crystal	symmetry	theory	result
RuRh2Pd	R-3m	r2SCAN meta-GGA	Ru–Rh nearest-neighbor distance 2.64 angstrom; NN Pd–Pd separation 2.70 angstrom
P1 V3	#86	r2SCAN meta-GGA	NN V–V separation 2.30 angstrom; V–P nearest-neighbor distance 2.35 angstrom
Na2 O6 Rh3	#12	r2SCAN meta-GGA	Rh–O nearest-neighbor distance 2.03 angstrom; Na–O nearest-neighbor distance 2.39 angstrom
Co1 Cr2 Ru1	#47	r2SCAN meta-GGA	Co–Ru nearest-neighbor distance 2.53 angstrom; NN Cr–Cr separation 2.53 angstrom
Sn3GeSe4	P2/c	r2SCAN+rVV10	Ge–Se nearest-neighbor distance 2.64 angstrom; Sn–Se nearest-neighbor distance 2.82 angstrom
C₁₃H₁₃ClN₂O₂	#4	r2SCAN+rVV10	H–N nearest-neighbor distance 1.02 angstrom; C–H nearest-neighbor distance 1.08 angstrom; C–O nearest-neighbor distance 1.26 angstrom; C–N nearest-neighbor distance 1.33 angstrom; NN C–C separation 1.36 angstrom; C–Cl nearest-neighbor distance 1.74 angstrom
Ba5 Pd1 Rh1	#15	r2SCAN meta-GGA	Ba–Rh nearest-neighbor distance 2.85 angstrom; Ba–Pd nearest-neighbor distance 3.04 angstrom
C₁₈H₃₆N₈O₈S₂	#2	r2SCAN+rVV10	H–N nearest-neighbor distance 1.02 angstrom; C–H nearest-neighbor distance 1.09 angstrom; H–O nearest-neighbor distance 1.21 angstrom; C–O nearest-neighbor distance 1.23 angstrom; C–N nearest-neighbor distance 1.32 angstrom; C–S nearest-neighbor distance 1.69 angstrom
Cl6 Co1 Rb1 Se1	#1	r2SCAN+U+rVV10	Se–Cl nearest-neighbor distance 2.19 angstrom; Co–Cl nearest-neighbor distance 2.25 angstrom; Rb–Cl nearest-neighbor distance 3.31 angstrom
Ra2NiWO6	Fm-3m	r2SCAN+U	W–O nearest-neighbor distance 1.94 angstrom; Ni–O nearest-neighbor distance 2.17 angstrom; Ra–O nearest-neighbor distance 2.91 angstrom
Fe3 Ni1	#123	r2SCAN meta-GGA	NN Fe–Fe separation 2.50 angstrom; NN Ni–Ni separation 2.50 angstrom
Ac2 Ra1 S5 Zn1	#140	r2SCAN+rVV10	Zn–S nearest-neighbor distance 2.30 angstrom; Ac–S nearest-neighbor distance 2.92 angstrom; Ra–S nearest-neighbor distance 3.45 angstrom
B2 Cd1 Cu2 O6	#14	r2SCAN+U	B–O nearest-neighbor distance 1.33 angstrom; Cu–O nearest-neighbor distance 1.85 angstrom; Cd–O nearest-neighbor distance 2.23 angstrom
F6 Mg2 Sn1	#162	r2SCAN meta-GGA	Mg–F nearest-neighbor distance 1.99 angstrom; Sn–F nearest-neighbor distance 2.43 angstrom
Tl3PrNd2Se6	C2/m	r2SCAN+rVV10	Nd–Se nearest-neighbor distance 2.96 angstrom; Pr–Se nearest-neighbor distance 2.98 angstrom; Tl–Se nearest-neighbor distance 3.30 angstrom
Ag1 Na1 Se1	#62	r2SCAN meta-GGA	Ag–Se nearest-neighbor distance 2.74 angstrom; Na–Se nearest-neighbor distance 2.94 angstrom
Ca2 O6 Ta1 W1	#146	r2SCAN+U	Ta–O nearest-neighbor distance 1.97 angstrom; W–O nearest-neighbor distance 2.10 angstrom; Ca–O nearest-neighbor distance 2.31 angstrom
Br1 Ni1 Se2	#12	r2SCAN+rVV10	Ni–Se nearest-neighbor distance 2.32 angstrom; Ni–Br nearest-neighbor distance 2.35 angstrom; NN Se–Se separation 2.38 angstrom
In5 Pt1	#140	r2SCAN meta-GGA	Pt–In nearest-neighbor distance 2.75 angstrom
Ba3 O9 Pu1 Zr2	#164	r2SCAN meta-GGA	Zr–O nearest-neighbor distance 2.09 angstrom; Pu–O nearest-neighbor distance 2.21 angstrom; Ba–O nearest-neighbor distance 2.98 angstrom
Cd1 Cs2 Rb2 Sb2	#166	r2SCAN+rVV10	Cd–Sb nearest-neighbor distance 2.65 angstrom; Rb–Sb nearest-neighbor distance 3.82 angstrom; Cs–Sb nearest-neighbor distance 3.83 angstrom
MnTi4Se8	F-43m	r2SCAN meta-GGA	Mn–Se nearest-neighbor distance 2.47 angstrom; Ti–Se nearest-neighbor distance 2.53 angstrom
Mo1 Nb5 Ru2	#139	r2SCAN meta-GGA	Nb–Mo nearest-neighbor distance 2.77 angstrom; NN Nb–Nb separation 2.77 angstrom; Nb–Ru nearest-neighbor distance 2.77 angstrom
Ba2Pd3Ga	Cmcm	r2SCAN meta-GGA	Pd–Ga nearest-neighbor distance 2.48 angstrom; Ba–Pd nearest-neighbor distance 3.11 angstrom
CoNiPd	I4mm	r2SCAN meta-GGA	Co–Ni nearest-neighbor distance 2.45 angstrom; NN Pd–Pd separation 2.61 angstrom
SrAu4Sn6	I-42m	r2SCAN meta-GGA	Au–Sn nearest-neighbor distance 2.69 angstrom; Sr–Au nearest-neighbor distance 3.17 angstrom
TaCrSi4	C2/m	r2SCAN meta-GGA	Cr–Si nearest-neighbor distance 2.52 angstrom; NN Si–Si separation 2.52 angstrom; Ta–Si nearest-neighbor distance 2.64 angstrom
Cu3GeSeS3	Cm	r2SCAN meta-GGA	Cu–S nearest-neighbor distance 2.26 angstrom; Ge–S nearest-neighbor distance 2.27 angstrom; Ge–Se nearest-neighbor distance 2.38 angstrom
C₁₅H₁₅ClCuN₃	#36	r2SCAN+rVV10	H–C nearest-neighbor distance 1.08 angstrom; N–C nearest-neighbor distance 1.35 angstrom; N–Cu nearest-neighbor distance 1.98 angstrom; Cu–Cl nearest-neighbor distance 2.43 angstrom
KTaS5	P21/c	r2SCAN meta-GGA	NN S–S separation 2.06 angstrom; Ta–S nearest-neighbor distance 2.45 angstrom; K–S nearest-neighbor distance 3.24 angstrom
Au1 Ge4 Pt2	#12	r2SCAN meta-GGA	Pt–Ge nearest-neighbor distance 2.50 angstrom; Au–Ge nearest-neighbor distance 2.62 angstrom
K4US5	I4	r2SCAN+rVV10	U–S nearest-neighbor distance 2.51 angstrom; K–S nearest-neighbor distance 3.08 angstrom